DFT results

Within PBEsol on HSE06 geometries, a Sn substitutional on Hf complexed with a Sr substitutional on Hf in monoclinic HfO₂ (P2₁/c) (charge -1, spin 1/2, about C1 symmetry, nucleus: Sr with 7 O at 2.27 to 2.52 Å, part of the defect, 4.45 Å from the atom with the most spin) (remark: this charge is never the stable one; the sign means little, as η is near 1) is found to have a nuclear quadrupole coupling constant of ⁸⁷Sr of 77.8 MHz.
A Ru substitutional on Ti in tetragonal SrTiO₃ (charge +2, spin 1, about C1 symmetry, nucleus: Sr with 12 O at 2.65 to 2.86 Å, 3.4 Å from the atom with the most spin) was studied in DD-PBE0 on HSE06 geometries (remark: some of the distortion may be the host's own), where its nuclear quadrupole coupling constant of ⁸⁷Sr equals 10.5 MHz and its spin density integrated over the atom's Voronoi cell equals 0.002 electrons.